Calculated properties

Crystal	Symmetry	Case	Method	Result	measured
thenardite-type silver sulfate	-	-1% equibiaxial strain in (100)	r2SCAN	lattice parameter a 5.648 Å; b-axis length 10.86 Å; lattice constant c 12.39 Å; density 5.448 g/cm³; mean distance to the closest neighbouring atom 1.726 Å; minimum first-shell distance around S 1.484 Å	Ag2SO4 (oF56, Fddd): a = 5.82 Å (on the paper's own axes); unstrained Ag2SO4 (orthorhombic, Fddd): density 5.45 g/cm³
D03-ordered triiron aluminide	-	at p = 5 GPa	PBEsol	lattice parameter a 5.614 Å; density 7.302 g/cm³; mean distance to the closest neighbouring atom 2.431 Å; minimum first-shell distance around Al 2.431 Å; longest center-to-vertex distance in the Al coordination polyhedron 2.431 Å; change in cell volume -2.501 %	Fe3Al (DO3, Fm-3m): density 6.72 g/cm³ (listed for Cr-containing Fe3Al (about 5% Cr, minor Mo, Nb, Zr, B)); Fe3Al (DO3, Fm-3m) at ambient pressure: a = 5.78 Å (given for 25-35 at.% Al)
melilite-type SrGdAl3O7	Cmm2, orthorhombic	-	PBE+U	lattice parameter a 11.07 Å; b-axis length 11.22 Å; lattice constant c 5.202 Å	-
CsOs2O6	Fd-3m	-	PBE	lattice parameter a 10.28 Å; density 7.454 g/cm³; mean distance to the closest neighbouring atom 2.073 Å; minimum first-shell distance around Cs 3.197 Å; longest center-to-vertex distance in the Cs coordination polyhedron 3.198 Å	a = 10.149 Å (β-pyrochlore)
YSc2AlN4	C2/m, monoclinic	+2% equibiaxial strain in (100)	PBE	lattice parameter a 10.53 Å; b-axis length 3.263 Å; lattice constant c 5.703 Å; density 4.502 g/cm³; mean distance to the closest neighbouring atom 2.214 Å; minimum first-shell distance around Y 2.357 Å	-
B4NP2As	Amm2, orthorhombic	at p = 8 GPa	PBEsol	lattice parameter a 3.062 Å; b-axis length 6.153 Å; lattice constant c 8.654 Å; density 3.954 g/cm³; mean distance to the closest neighbouring atom 1.767 Å; minimum first-shell distance around As 1.917 Å	-
indium antimonide (InSb)	-	-	PBE	lattice parameter a 6.640 Å; density 5.367 g/cm³; mean distance to the closest neighbouring atom 2.875 Å; minimum first-shell distance around In 2.875 Å; longest center-to-vertex distance in the In coordination polyhedron 2.875 Å	a = 6.479 Å (298 K), density 5.74 g/cm³ (zinc blende, solid at melting point)
SnSi4Ge5	Cm, monoclinic	-	PBE	lattice parameter a 13.41 Å; b-axis length 4.048 Å; lattice constant c 9.911 Å; density 4.212 g/cm³; mean distance to the closest neighbouring atom 2.447 Å; conventional-cell β 119.4 degrees	-